Computed values

r2SCAN gives a free-standing (100) slab, 2.93 nm thick, of HfN (Fm-3m, No. 225) (conduction along [011] at 300 K, 13 atomic planes thick) (remark: not checked against measurements) a G_ball/W of 38.3 G₀/nm, a conductance per unit cross-section in the ballistic limit of 1.01 ×10¹⁵ S/m², a ballistic conductance per area normalized to the bulk value of 0.877 and a (σ/τ)/(σ/τ)_bulk at equal constant τ of 0.786.

PBEsol on rescaled r²SCAN geometries gives a free-standing 1.38 nm thick (010) film of PdSi (Pnma) (8 atomic layers, 300 K, current along [001]) (remark: not checked against measurements) a G_ball/W of 5.45 G₀/nm, a conductance per unit cross-section in the ballistic limit of 0.308 ×10¹⁵ S/m², a ballistic conductance per area normalized to the bulk value of 0.665 and a (σ/τ)/(σ/τ)_bulk at equal constant τ of 0.353.

r2SCAN gives a free-standing (110) slab, 5.05 nm thick, of AlRh (Pm-3m, No. 221) (conduction along [001] at 300 K, 24 atomic planes thick) (remark: not checked against measurements) a G_ball/W of 30.6 G₀/nm, a conductance per unit cross-section in the ballistic limit of 0.470 ×10¹⁵ S/m², a ballistic conductance per area normalized to the bulk value of 1.00 and a (σ/τ)/(σ/τ)_bulk at equal constant τ of 0.874.

RPBE on rescaled r²SCAN geometries predicts that a free-standing (10-11) slab, 0.41 nm thick, of Si2V (P6_222, No. 180) (9 atomic layers, symmetric Si termination, as-cut d12 = 0.60 Å to the subsurface Si layer, T = 300 K, I ∥ [1-210]) (remark: not checked against measurements) has a width-normalised ballistic conductance for a chemical potential shift of -0.2 eV of 2.08 G₀/nm, a width-normalised ballistic conductance for a chemical potential shift of -0.1 eV of 2.17 G₀/nm, a width-normalised ballistic conductance for a chemical potential shift of +0.1 eV of 1.77 G₀/nm and a width-normalised ballistic conductance for a chemical potential shift of +0.2 eV of 2.21 G₀/nm.

r2SCAN gives a free-standing 0.44 nm thick (10-10) film of Ta2N (P-3m1) (5 atomic layers, both faces Ta-terminated and cut 0.89 Å above the next Ta layer, 300 K, current along [0001]) (remark: not checked against measurements) a width-normalised ballistic conductance for a chemical potential shift of -0.2 eV of 4.91 G₀/nm, a width-normalised ballistic conductance for a chemical potential shift of -0.1 eV of 5.15 G₀/nm, a width-normalised ballistic conductance for a chemical potential shift of +0.1 eV of 5.60 G₀/nm and a width-normalised ballistic conductance for a chemical potential shift of +0.2 eV of 4.93 G₀/nm.

PBEsol on rescaled r²SCAN geometries predicts that a free-standing (0001) slab, 1.08 nm thick, of Os (P6_3/mmc, No. 194) (thickness: 5 atomic layers, top-side adsorbate: ordered F at 7.7 atoms/nm², temperature: 300 K, transport direction: [11-20]) (remark: not checked against measurements) has a width-normalised ballistic conductance for a chemical potential shift of -0.2 eV of 15.3 G₀/nm, a width-normalised ballistic conductance for a chemical potential shift of -0.1 eV of 14.8 G₀/nm, a width-normalised ballistic conductance for a chemical potential shift of +0.1 eV of 16.7 G₀/nm and a width-normalised ballistic conductance for a chemical potential shift of +0.2 eV of 17.4 G₀/nm.

RPBE on rescaled r²SCAN geometries predicts that a free-standing (110) slab, 0.87 nm thick, of Al3Ru2 (I4/mmm, No. 139) (conduction along [1-1-1] at 300 K, 4 atomic planes thick) (remark: not checked against measurements) has a width-normalised ballistic conductance for a chemical potential shift of -0.2 eV of 5.26 G₀/nm, a width-normalised ballistic conductance for a chemical potential shift of -0.1 eV of 4.86 G₀/nm, a width-normalised ballistic conductance for a chemical potential shift of +0.1 eV of 4.77 G₀/nm and a width-normalised ballistic conductance for a chemical potential shift of +0.2 eV of 4.26 G₀/nm.

PBEsol on rescaled r²SCAN geometries predicts that a free-standing (110) slab, 1.43 nm thick, of AlSc (Pm-3m, No. 221) (conduction along [1-10] at 300 K, 6 atomic planes thick) (remark: not checked against measurements) has a G_ball/W of 6.55 G₀/nm, a conductance per unit cross-section in the ballistic limit of 0.357 ×10¹⁵ S/m², a ballistic conductance per area normalized to the bulk value of 0.937 and a (σ/τ)/(σ/τ)_bulk at equal constant τ of 0.735.

r2SCAN predicts that a free-standing 1.12 nm thick (111) film of RuAl (Pm-3m) (13 atomic layers, both faces Al-terminated, with 6.5 F atoms/nm² adsorbed in an ordered layer on the top face, 300 K, current along [10-1]) (remark: not checked against measurements) has a G_ball/W of 10.6 G₀/nm, a conductance per unit cross-section in the ballistic limit of 0.734 ×10¹⁵ S/m², a ballistic conductance per area normalized to the bulk value of 0.539, a (σ/τ)/(σ/τ)_bulk at equal constant τ of 0.251 and a fraction of the adsorbate-free film's ballistic conductance along the same lattice direction of 1.02.

RPBE on rescaled r²SCAN geometries gives a free-standing (001) slab, 0.55 nm thick, of Si2Zr (Cmcm, No. 63) (conduction along [100] at 300 K, 3 atomic planes thick) (remark: not checked against measurements) a G_ball/W of 5.12 G₀/nm, a conductance per unit cross-section in the ballistic limit of 0.717 ×10¹⁵ S/m², a ballistic conductance per area normalized to the bulk value of 2.10 and a (σ/τ)/(σ/τ)_bulk at equal constant τ of 1.86.

PBEsol on rescaled r²SCAN geometries predicts that a free-standing (111) slab, 1.24 nm thick, of NiSi2 (Fm-3m, No. 225) (12-atomic-layer slab, both surfaces Si-terminated, unrelaxed spacing of 0.78 Å to the subsurface Ni layer, ordered N adlayer (8 atoms/nm²) on the top surface, T = 300 K, transport along [1-21]) (remark: not checked against measurements) has a G_ball/W of 7.13 G₀/nm, a conductance per unit cross-section in the ballistic limit of 0.443 ×10¹⁵ S/m², a ballistic conductance per area normalized to the bulk value of 0.729, a (σ/τ)/(σ/τ)_bulk at equal constant τ of 0.551 and a fraction of the adsorbate-free film's ballistic conductance along the same lattice direction of 0.802.

RPBE on rescaled r²SCAN geometries predicts that a free-standing (0001) slab, 1.3 nm thick, of NTa (P-6m2, No. 187) (9 atomic layers, Ta-terminated on both sides, ordered H adlayer of 6.7 atoms/nm² on the top surface, T = 300 K, transport along [1-100]) (remark: not checked against measurements; a slightly lower magnetic state may exist) has a G_ball/W of 5.05 G₀/nm, a conductance per unit cross-section in the ballistic limit of 0.299 ×10¹⁵ S/m², a ballistic conductance per area normalized to the bulk value of 7.23 and a (σ/τ)/(σ/τ)_bulk at equal constant τ of 5.99.